First-principles data

Calculations on Sn on Si's site next to interstitial Cu in diamond cubic Si (Fd-3m) (charge 0, spin 1/2, about C2v symmetry, nucleus: Cu with 9 Si at 2.44 to 2.79 Å and 1 Sn at 2.77 Å, part of the defect and with the most spin) with HSE06 (remark: probably depends on the cell's size) yield a Voronoi spin population of the atom of 0.102 electrons, a net s-electron spin within the atom's projector augmented-wave sphere of 0.050 electrons, a spin-up minus spin-down p occupation in the atom's PAW sphere of 0.003 electrons and a d contribution to the site's PAW-sphere spin magnetisation of -0.008 electrons. Calculations on CdTe (cadmium(II) telluride) (No. 216) (fully relaxed (110)[001] shear deformation) with HSE06 on r²SCAN geometries (remark: the same calculation in r2SCAN missed its lab check) yield an ideal shear strength (estimated at the r2SCAN peak strain) of 5.47 GPa. Calculations on a Ba substitutional on Zr in baddeleyite (zirconium(IV) oxide) (net magnetization 1 μB (q = -1), 0 μB (q = -2)) with HSE06 (remark: one charge is never the lowest (negative U)) yield a (-1/-2) charge transition level above the VBM of 1.48 eV and a (-1/-2) charge transition level below the CBM of 3.81 eV. Calculations on an O vacancy with added S near the interface of amorphous ZrO2 on amorphous Al2O3 (0.1 Å into the amorphous Al2O3 from interface 1) with TASK (remark: one site in one model; shallow levels aren't counted; the passivant doesn't stay bonded at the defect; includes a wider rearrangement of the stack; a more oxidized form may be more stable) yield a stable charge state at the VBM of amorphous ZrO₂ of 6 e and a stable charge state at the CBM of amorphous ZrO₂ of 0.00 e. Calculations on the reaction Ti(NMe2)4 → Ti(NMe2)3* + NMe2* (dissociative adsorption) on clean (111) surface of Pt (1.07 nm² simulation cell) with RPBE//r²SCAN+rVV10 (remark: r2SCAN+rVV10 missed its lab check on barriers; a higher saddle may lie on the way; its electronic state is in doubt; other bonds change too; the saddle covers only a later part of the step) yield a forward reaction barrier from the adsorbed state of 0.80 eV, an E_TS − E(separated reactants) of 1.44 eV and an effective energy barrier (largest climb from any state to any later state on the path) of 1.44 eV. With r2SCAN, we obtain for the N–Al complex (N_O–Al_Ti) in anatase titanium(IV) oxide (No. 141) (charge +4, C1 symmetry, local vibrational mode: the 3rd highest of 4) (remark: the structure may be metastable in r2SCAN; may lie within the host's longitudinal optical band) a fraction of the mode's kinetic energy on one O atom 1.27 Å from the defect N atom of 0.39, a fraction of the mode's kinetic energy on one O atom 1.26 Å from the defect N atom of 0.37, a fraction of the mode's kinetic energy localized on the defect's N atom of 0.11 and a fraction of the mode's kinetic energy on a nearby O atom of 0.05. With G0W0@ωB97X-D3(BJ)//ωB97X-D3(BJ), we obtain for gaseous WF5(NiPr2) (name: (diisopropylamido)pentafluorotungsten) (remark: not checked against measurements) a BE of occupied level 19 (levels counted from the highest, degeneracies grouped) of 16.3 eV, a BE of occupied level 20 (levels counted from the highest, degeneracies grouped) of 16.7 eV, a BE of occupied level 21 (levels counted from the highest, degeneracies grouped) of 17.1 eV, a BE of occupied level 22 (levels counted from the highest, degeneracies grouped) of 17.5 eV, a BE of occupied level 23 (levels counted from the highest, degeneracies grouped) of 17.6 eV and a BE of occupied level 24 (levels counted from the highest, degeneracies grouped) of 18.0 eV. With binary-encounter-Bethe (BEB) theory on Hartree-Fock orbitals with an ωB97M-V threshold, we obtain for gaseous ZnF(OH) (name: fluoro(hydroxo)zinc) (remark: this method missed its lab check) a maximum total EI cross section of 5.43 Å². Calculations on H interstitial in an amorphous In-Mg mixed oxide (In:Mg = 5:1 by moles of metal) (Fermi level at the conduction band edge, relative to ½H₂) with HSE06 (remark: a learned potential made the glass; the activation energy is too high, to judge by measurements on In-Ga-Zn oxides) yield a sample-to-sample σ of the lowest-site formation energy plus long-range migration barrier, q = +1 of 0.16 eV. Calculations on an O atom (bonded to 2 In and 2 Ga; 3.32 Å from the defect) at an O vacancy (charge +2; the missing O was bonded to 1 In and 2 Ga; nearest metals Ga at 2.5 Å, In at 2.7 Å, In at 3.4 Å, Ga at 3.6 Å and Ga at 3.7 Å) in indium gallium oxide (amorphous, 1 In per 5 Ga) with LAK on r²SCAN geometries (remark: such values missed their lab check; a learned potential made the glass; includes a lasting rearrangement of the glass) yield a ¹⁷O quadrupole coupling C_Q (eQV_zz/h) of 2.57 MHz. With HSE06, we obtain for Os on Al's site in alpha-Al2O3 (R-3c) (charge +3, spin 1, about C1 symmetry, nucleus: O with 1 Os at 1.94 Å and 3 Al at 1.94 to 2.15 Å, 1.94 Å from the atom with the most spin) a ¹⁷O Fermi contact term of -2.91 MHz, an axial component of the ¹⁷O hyperfine tensor, (A∥ − A_iso)/2 of -5.37 MHz, a ¹⁷O quadrupole coupling constant of 3.69 MHz, an asymmetry parameter η of 0.73, a Voronoi spin population of the atom of 0.066 electrons and a net s-electron spin within the atom's projector augmented-wave sphere of 0.001 electrons. With r²SCAN+rVV10, we obtain for the RuAl(110) surface carrying 16.0 adsorbed chlorine atoms per nm², with no adsorbates beforehand (in-plane supercell area: 1.00 nm2) (remark: a rebuilt layer, which a real surface needn't reach; r2SCAN+rVV10's magnetism here may be an artefact) a back bonds broken per computational cell of 33. With ωB97X-D3(BJ), we obtain for the insertion reaction IrH(CO)₄ + SiF₂ → Ir(SiHF₂)(CO)₄ in the gas phase an Ir–H bond distance (reacting bond, first reactant) of 1.62 Å, an Ir–H Mayer bond order in the first reactant (reacting bond) of 0.76 and a net charge on the Ir atom in reactant 1 by Hirshfeld partitioning of -0.02 e. Calculations on La diffusion by exchange with a vacancy in NiSi₂ (nickel disilicide) (No. 225) (substituting for Si, as a complex with a vacant Si site) with optB86b-vdW on r²SCAN geometries (remark: not checked against measurements) yield a binding energy of the solute–vacancy pair (positive values mean binding) of 2.77 eV. Calculations on an S vacancy with added N near the interface of amorphous Al2O3 on monolayer MoS2 (1.5 Å into the monolayer MoS2 from interface 1) with r²SCAN+rVV10 (remark: one site in one model; the same calculation in HSE06 missed its lab check) yield a +1/0 transition energy above the valence-band top of single-layer MoS₂ of 0.12 eV and a 0/-1 transition energy above the valence-band top of single-layer MoS₂ of 0.65 eV. With harmonic transition-state theory on RPBE//rev-vdW-DF2, we obtain for the reaction Rh(CH2CHCHCH2)(Cp)* → Rh(CH2CHCCH2)(Cp)* + H* on Rh(111) (remark: an adsorbate's ring lies on the surface, and has nearly left its metal) a log10 k_fwd (s⁻¹) at 200 °C of 4.5, a log10 k_fwd (s⁻¹) at 300 °C of 5.9 and a log10 k_fwd (s⁻¹) at 400 °C of 6.8. Calculations on the band of the O-H stretch of OH bonded to Hf (one mode per cell) at the reacting site after the step Hf-O-H* + AlMe3 → Hf-O-AlMe2* + CH4 (earlier: HfCl4 binds at O-H and loses Cl as HCl, then H2O replaces the grafted group's Cl with OH, releasing HCl (three times)) on α-cristobalite SiO₂(101) surface with 4.9 single silanol groups per nm² (slab model with a cell area of 1.6 nm²) with PBEsol (remark: the product may have lower forms) yield an average length of the bonds undergoing the stretching vibration of 0.968 Å. Calculations on the adsorption system SiH₂OC(CF₃)(CHC(CF₃)(O)) on iridium (100) with optB88-vdW//rev-vdW-DF2 (remark: the same calculation in rev-vdW-DF2 missed its lab check) yield a formation energy against H₂O(g), CH₄(g), SiH₄(g), HF(g) and H₂(g) of 5.86 eV. With r²SCAN+rVV10, we obtain for the ligand transfer F* + AlCl(CH3)2 → CH3* + AlFCl(CH3), which hands CH3 to a top Ga atom (originally bonded to 5 F) on GaF₃(011̄2), fivefold site (in-plane supercell area: 2.01 nm2) (remark: not checked against measurements) a most strongly bound state energy found, relative to the isolated reactants of -3.23 eV and a ΔE from the most strongly bound state found to the isolated products of 2.84 eV. Calculations on a Hg substitutional on Sn in rutile tin(IV) oxide (charge 0, spin 1, about D2h symmetry, nucleus: Hg with 6 O at 2.13 to 2.17 Å, part of the defect and with the most spin) with PBEsol on HSE06 geometries yield a Voronoi spin population of the atom of 0.433 electrons. Calculations on a Sn substitutional on As in Al₂SbAs (No. 115) (ordered phase of the alloy, optimal growth conditions for incorporation, chemical potentials of 0 eV (Sn) and -1.22 eV (As) relative to their elemental references) with r²SCAN+rVV10 with HSE06 band edges (remark: not checked against measurements) yield a ΔE_f(q = 0) with the Fermi energy at the VBM of 1.10 eV, a ΔE_f(q = -1) with the Fermi energy at the VBM of 1.53 eV and an energy of defect formation with the Fermi level at the gap centre of 0.87 eV. With optB88-vdW//rev-vdW-DF2, we obtain for the reaction SiH2I2* → SiH2I* + I* on Si-terminated tetragonal WSi2(112) precovered with 12.9 O per nm² (1.24 nm² cell) (remark: the same calculation in rev-vdW-DF2 missed its lab check on clean surfaces' barriers; the surface itself rearranges; it may split as it lands; may include a further rebuilding of the surface; only an estimate, as no saddle converged) an activation barrier relative to the adsorbed reactant of 1.57 eV. With HSE06, we obtain for the vacancy–Ag complex (V_O–Ag_Zn) in ZnO (zinc monoxide) (charge 0, spin 1/2, about Cs symmetry, nucleus: O with 4 Zn at 1.94 to 1.99 Å, 3.5 Å from the atom with the most spin, mean of 2 alike) (remark: this charge is never the stable one) a ¹⁷O Fermi contact term of -13.6 MHz, an axial component of the ¹⁷O hyperfine tensor, (A∥ − A_iso)/2 of -4.51 MHz, a ¹⁷O quadrupole coupling constant of -0.84 MHz, an asymmetry parameter η of 0.43, a Voronoi spin population of the atom of 0.028 electrons and a net s-electron spin within the atom's projector augmented-wave sphere of 0.002 electrons. Calculations on the InP(110) surface carrying 10.9 adsorbed bromine atoms per nm², with no adsorbates beforehand (in-plane supercell area: 1.47 nm2) with r²SCAN+rVV10 (remark: a rebuilt layer, which a real surface needn't reach; this method missed its lab check on level shifts) yield a ΔV_vac relative to the unmodified surface, referenced to the bulk-like potential in the slab interior of 1.28 eV.